Calculated properties

Task: estimate the r2SCAN result for the (20$\bar{3}$) face of monoclinic CoFePr$_2$Si$_6$ (Cm) (non-spin-polarized).
Answer: γ$_{surf}$ 1.47 J/m^2